DFT results

r²SCAN gives intermetallic U3Ni5Al19 (Cmcm, No. 63) a mean Bader atomic volume of uranium of 22.8 Å³, a mean Bader atomic volume of nickel of 27.2 Å³ and a mean Bader atomic volume of aluminum of 12.2 Å³. r2SCAN+rVV10 predicts that Cu(NH3)Cl (I213, No. 199) has a N NQCC (absolute value) of 2.19 MHz, a maximum nitrogen nuclear quadrupole resonance (NQR) frequency of 1.64 MHz, a H-site V_zz of 3.28 ×10²¹ V/m², an asymmetry parameter η of the H EFG tensor of 0.07, a H NQCC (absolute value) of 0.227 MHz and a maximum hydrogen nuclear quadrupole resonance (NQR) frequency of 0.174 MHz.